Ba<sub>3</sub>NiTa<sub>2</sub>O<sub>9</sub> (barium nickel tantalate) (#164) / revPBE / static permittivity 37.2; vs experiment: static permittivity 23 (ceramic, at 7 GHz)